formula & space group & method & remark & formation energy [eV per atom] \\
\hline
HfSe3TeZr & Pm & r2SCAN+rVV10 & doubtful: it includes the strain energy of another functional's geometry & -1.4 \\
Bi2FeSe4 & R-3m & rev-vdW-DF2 & - & -0.2 \\